DFT results

| compound | space group | system | method | remark | computed band gap [eV] | observed |
|---|---|---|---|---|---|---|
| Ca8BiAsTe4Br2 | C222 | - | GLLB-SC | - | 2.1 | - |
| MgZn4SSe4 | R3m | - | HSE06 | - | 2.6 | - |
| Li5MnPt6 | Immm | no spin | HSE06 | - | 0.0 | - |
| CeTeF | P4/nmm | - | r2SCAN | - | 0.0 | - |
| KLaZrSnO6 | I-4 | -1% biaxial strain in the (110) plane | HSE06@PBE | - | 6.1 | - |
| TaCu2Al | P63/mmc | - | WC | - | 0.0 | - |
| Zr3Pd4As4 | I-42m | - | PBEsol | - | 0.6 | - |
| NiAg2 | C2/m | at 16 GPa | HSE06 | doubtful: the cell isn't fully relaxed | 0.0 | - |
| HfGa2-type TiAl2 | - | +2% biaxial strain in the (001) plane | vdW-DF2 | - | 0.0 | - |
| MoPt5Cu4 | P4/mmm | -1% biaxial strain in the (001) plane | PBEsol | - | 0.0 | - |
| SiC | P3m1 | -2% biaxial strain in the (11-20) plane | revTPSS | - | 1.3 | unstrained SiC (phase not stated): band gap = 2.86 eV (indirect) |
| GeCl3 | R-3 | - | GW (G0W0 from HSE06) | - | 7.1 | - |
| Lu2C2N4O | C2/c | on the lattice of La2C2N4O | r2SCAN0 | - | 5.4 | - |
| Lu6In2O | Fm-3m | -1% biaxial strain in the (001) plane | r2SCAN | - | 0.0 | - |
| MnNiGe | P63/mmc | spins parallel | PBEsol | - | 0.0 | - |
| Mg3Zn3S4Se2 | P3m1 | -2% uniaxial strain along [1-100] | r2SCAN50 | - | 5.6 | - |